Computed values

HSE06 on r2SCAN geometries run on amorphous In-Ga-Zn-O (In:Ga:Zn = 3:1:1), H atom (neighbours In at 1.72 Å (which has 4 O), In at 2.18 Å (4 O); nearest O at 2.11 and 2.61 Å) at an O vacancy with one H 2.4 Å away (charge 0; as H on metal; the missing O was bonded to 3 In and 1 Ga; the metals nearest to the vacant site are Ga at 1.6 Å, In at 2.3 Å, In at 2.5 Å, In at 3.6 Å and Ga at 3.8 Å) (remark: not checked against measurements; a learned potential made the glass; it may ionize in a larger cell; this form is never the stable one in HSE06) finished: isotropic ¹H hyperfine coupling = 80.7 MHz, principal ¹H hyperfine value (smallest in size) = 78.4 MHz, principal ¹H hyperfine value (middle in size) = 79.0 MHz, principal ¹H hyperfine value (largest in size) = 84.8 MHz
r2SCAN run on amorphous Ga-Zn oxide (Ga:Zn = 5:1), H atom (neighbours Ga at 1.62 Å (which has 4 O), Ga at 1.80 Å (3 O); nearest O at 2.52 and 2.63 Å) at an O vacancy holding one H (charge 0; as H on metal; the missing O was bonded to 3 Ga and 1 Zn; nearest metals Ga at 1.6 Å, Ga at 1.9 Å, Ga at 2.0 Å, Zn at 2.6 Å and Ga at 3.5 Å) (remark: not checked against measurements; a learned potential made the glass; this form is never the stable one in HSE06) finished: isotropic ¹H hyperfine coupling = 123 MHz, principal ¹H hyperfine value (smallest in size) = 115 MHz, principal ¹H hyperfine value (middle in size) = 118 MHz, principal ¹H hyperfine value (largest in size) = 138 MHz